compound; space group; theory; result
InZrTaO6; P-31c; r2SCAN meta-GGA; "nearest neighbours (Ta–O) 1.99 Å; nearest neighbours (Zr–O) 2.10 Å; nearest neighbours (In–O) 2.21 Å"
HfPd12Sn3; P4/mmm; r2SCAN meta-GGA; "field gradient Vzz (Hf) 1.54 ×10²¹ V/m²; field gradient's asymmetry (Hf) 0.00; quadrupole coupling size (Hf) 125 MHz; highest NQR line (Hf) 26.9 MHz"
Ba2Mg4InGa3; P-4m2; r2SCAN meta-GGA; states at the Fermi level 0.55 per eV per atom
Pd6Au5Te; Immm; r2SCAN meta-GGA; "permittivity at 633 nm (ε1) -6.8; permittivity at 633 nm (ε2) 18"